Computed values

According to r²SCAN+rVV10//rev-vdW-DF2, Ta(CH₃)₂(NH)Cl* dissociation into Ta(CH₃)₂Cl* + NH* on the nitrogen-terminated (101̄1) surface of ε-TaN (remark: this method puts whole depositions too far uphill) has a ΔE of reaction with adsorbates at infinite separation of 0.28 eV.

According to r²SCAN on rescaled PBEsol geometries, a freestanding (111) thin film (t = 1.13 nm) of Pt (Fm3̄m, no. 225) (5-atomic-layer slab, ordered H adsorption on the top side at a coverage of 7.5 × 10¹⁴ atoms/cm², conduction along [12̄1] at 300 K) (remark: not checked against measurements) has a conductance per unit width in the ballistic limit of 24.0 G₀/nm, an area-normalized ballistic conductance of 1.63 ×10¹⁵ S/m², a ballistic conductance per unit area relative to bulk of 0.793, a relative conductivity σ/σ_bulk (constant-τ approximation, same τ for both) of 0.572 and a ballistic conductance normalized to the clean-film value in the same crystallographic direction of 0.918.

According to harmonic transition-state theory on rev-vdW-DF2, the reaction Si2Cl6* → 2 SiCl3* on Si-terminated CoSi2(111) precovered with 8.1 Cl per nm² (1.12 nm² cell) (remark: this method missed its lab check on clean surfaces' barriers; the surface itself rearranges; the barrier may be too high, as the path starts above the reactants' lowest state; the layer rearranges into a higher form than its reference, and a lower one may exist; only an estimate, as no saddle converged; may be too fast, as any rise to the separated fragments isn't counted; further bonds break past the saddle) has a log10 k_fwd (s⁻¹) at 200 °C of -48.7, a log10 k_fwd (s⁻¹) at 300 °C of -38.2 and a log10 k_fwd (s⁻¹) at 400 °C of -30.7.

At the optB88-vdW//rev-vdW-DF2 level, CHCCO(ads) on Rh(100) (remark: the same calculation in rev-vdW-DF2 missed its lab check) shows an E_form (ref. CH₄(g), H₂O(g), H₂(g)) of 3.38 eV.

According to r²SCAN+rVV10, the band of the rock of NH2 bonded to Hf (2 modes per cell) at the reacting site after the step N-H* + N-Hf(NH2)3* → (N)2Hf(NH2)2* + NH3 (earlier: HfCl4 binds at N-H and loses Cl as HCl, then NH3 replaces the grafted group's Cl with NH2, releasing HCl (three times)) on NH₂/H-terminated AlN(101̄0) (one NH₂ on each surface Al, one H on each surface N) (0.9 nm² surface cell) (remark: not checked against measurements; the product may have lower forms; less sure, as it couples to atoms that were held) has a per-cell infrared absorption intensity for light polarized normal to the surface of 0.6 km/mol.

At the HSE06 ΔSCF on r²SCAN+rVV10 geometries level, a C atom (in C2H6N; bonded to 3 H and N; one of 2 alike) of the adsorbed product of the step Hf(NMe2)4 → Hf(NMe2)3* + NMe2* on bare InP(110) (coverage 0.68 per nm²) (remark: not checked against measurements; the product may have lower forms) shows a carbon 1s core-electron binding-energy shift relative to C bonded to 3 H and N in gaseous Hf(NMe2)4, averaged over 8 such atoms of -1.39 eV.

According to RPBE on r²SCAN geometries, Ta on W's site in amorphous W50Si20N30 (mean over sites) (remark: not checked against measurements; a learned potential made the glass) has a substitution energy relative to bulk Ta and bulk W of -1.08 eV.

At the PBE0-D3(BJ) on r²SCAN+rVV10 geometries level, one triplet O2 molecule in GeO₂ in non-crystalline form (remark: not checked against measurements; a learned potential made the glass; the search can miss sites where the gas takes an electron or reacts) shows an energy of solution at the energetically preferred site (w.r.t. the free gas, negative means bound, median of 5 model cells) of -0.19 eV.

At the HSE06 level, a Si atom (bonded to 1 H at 1.66 Å, 3 Si at 2.32 to 2.33 Å and 1 Ge at 2.57 Å; bonded to the added H; 8.0 Å into the Si0.75Ge0.25 from the other interface) at interstitial H (charge -1; 8.9 Å into the Si0.75Ge0.25 from the interface) in a stack of SiO2 on Si0.75Ge0.25(001) strained to Si (remark: one small model of the interface; the alloy is an ordered stand-in) shows an IAO atomic charge of silicon in the electronic ground state of 0.10 e.

According to optB88-vdW//rev-vdW-DF2, Al(N(CH3)2)(acac) adsorbed on Al-terminated NiAl(100) (acac: acetylacetonate) (remark: the same calculation in rev-vdW-DF2 missed its lab check) has an E_form (ref. Al(s), CH₄(g), H₂O(g), NH₃(g), H₂(g)) of 1.44 eV.

According to HSE06, the Y–La complex (YHf–LaHf) in zircon-type HfSiO₄ (lowest formation energy configuration for each q) (remark: the supercell may bias an open shell's anisotropy; not checked against measurements) has a formation energy relative to the unstrained crystal at -1.5% hydrostatic volume strain, charge -1, Fermi energy at the valence band edge of 578 meV, a formation energy relative to the unstrained crystal at +1.5% hydrostatic volume strain, charge -1, Fermi energy at the valence band edge of -574 meV, a strain-induced shift in formation energy under -2% in-plane biaxial strain on (001), q = -1, E_F = E_VBM of 985 meV, a change in defect formation energy at -1% strain under uniaxial stress along [100] for charge state -1, most favorable orientation, Fermi level at the VBM of 208 meV and a change in defect formation energy at +1% strain under uniaxial stress along [100] for charge state -1, most favorable orientation, Fermi level at the VBM of -233 meV.

According to HSE06 on r²SCAN geometries, an O atom (bonded to 2 In and 2 Zn; 3.30 Å from the defect) at an O vacancy (charge 0; the missing O was bonded to 2 In and 2 Zn; nearest metals In at 1.6 Å, In at 1.9 Å, Zn at 2.3 Å, Zn at 2.7 Å and Zn at 2.9 Å) in a-InGaZnO (In:Ga:Zn = 5:1:6) (remark: such values missed their lab check; a learned potential made the glass) has an oxygen-17 quadrupolar coupling C_Q of 2.96 MHz.